Computed values

We ran HSE06 on interstitial As in 2H-MoSe2 in P63/mmc and found that its nearest-neighbor As-Se distance (charge state +3) is 2.57 Å, its nearest-neighbor As-Se distance (charge state +2) is 2.57 Å, its nearest-neighbor As-Se distance (charge state 0) is 2.18 Å and its nearest-neighbor As-Se distance (charge state -1) is 2.17 Å.
We ran HSE06 on As_Sb in orthorhombic antimony selenide (at the 4c position, 5 × Se at ⟨d⟩ = 2.84 Å) (remark: this charge state isn't settled) and found that its nearest-neighbor As-Se distance (charge state +2) is 2.37 Å, its off-center displacement of As (charge state +2) is 0.44 Å, its nearest-neighbor As-Se distance (charge state 0) is 2.38 Å, its off-center displacement of As (charge state 0) is 0.27 Å, its nearest-neighbor As-Se distance (charge state -2) is 2.38 Å and its off-center displacement of As (charge state -2) is 0.85 Å.
When As_W in 2H-tungsten diselenide is calculated with HSE06 (remark: this charge state isn't settled), the nearest-neighbor As-Se distance (charge state -2) is 2.52 Å and the off-center displacement of As (charge state -2) is 0.56 Å.
When interstitial As in α-GeSe in Pnma is calculated with DD-RSH-CAM (remark: this charge state isn't settled), the nearest-neighbor As-Se distance (charge state +1) is 2.47 Å and the nearest-neighbor As-Se distance (charge state -1) is 2.31 Å.